Ag₄SrGe₂(150) slab [Cmmm, #65]
functional: r²SCAN
surface energy: 0.81 J m-2

Ga₂CoY [Cmmm, #65]
functional: r²SCAN+rVV10
largest local moment: 1.20 μB
saturation magnetization: 0.00 T
magnitude of the spin polarisation P at the Fermi energy: 0.00 %
energy gain of the FM state over the most stable alternative spin configuration: -65 meV per magnetic atom

GaCdDy [P6̄2m, #189]
functional: r²SCAN
theoretical density: 8.75 g/cm³
energy relative to competing phases: -36 meV atom⁻¹
D(E_F): 0.12 per eV per atom

Mn₂SrP₂ [I4/mmm, #139]
functional: r²SCANh
calculated E_g: 1.17 eV